[RPBE] C substituting for Si at the Σ5 (310)[001] symmetric tilt grain boundary in fluorite CoSi2, one solute atom per 0.89 nm² (remark: not checked against measurements): segregation energy from a substitutional site in bulk CoSi2 (negative if bound) (most stable site) = -1.74 eV
[r2SCAN meta-GGA] Cl substituting for Co at the coincidence interface of Si-terminated CoSi2(111) with Ta-terminated WC-type TaN(0001), solute at an Co site, 0.5 Å from the interface plane, 0.86 nm² of interface per solute atom, matching 7:12 surface unit cells, rotated 10.9°, TaN at -2.2% and -2.2% strain (remark: not checked against measurements; an idealized interface, with no sites tried inside the TaN): segregation energy from a substitutional site in bulk CoSi2 (negative if bound) = 0.49 eV